{"compound": "CsKBiF6", "space_group": "P3m1", "method": "DFT-HSE06", "average DOS within approximately ±0.2 eV of the Fermi level [states/eV per atom]": 0.503}
{"compound": "V5Pt", "space_group": "Cmmm", "system": "on the lattice of V5Ni", "method": "DFT-PBEsol", "average DOS within approximately ±0.2 eV of the Fermi level [states/eV per atom]": 0.808}
{"compound": "RuCuGa2", "space_group": "P4/mmm", "method": "DFT-HSE06", "average DOS within approximately ±0.2 eV of the Fermi level [states/eV per atom]": 0.310, "Fermi-surface average of vF [10⁵ m/s]": 7.924}
{"compound": "Zr3MoW2Si3", "space_group": "Amm2", "method": "DFT-HSE06", "average DOS within approximately ±0.2 eV of the Fermi level [states/eV per atom]": 0.684}